{"formula": "a-Al2O3 on SnO(001)", "case": "Sn atom (bonded to 4 O at 2.06 to 2.14 Å and 1 Al at 2.66 Å; 1.9 Å from the defect's centre; 2.0 Å into the SnO from the interface) at a regular Sn-Al bond with added H (charge +1; 0.3 Å into the SnO from the interface) in a stack", "xc": "HSE06 ΔSCF on HSE06+D3(BJ) geometries", "remark": "atoms' shifts narrowly missed their lab check; one small model of the interface; the passivant doesn't stay bonded at the defect; the named bond stays whole, and another breaks", "ΔEB(Sn 3d) relative to the same atom in the defect-free system [eV]": 0.10}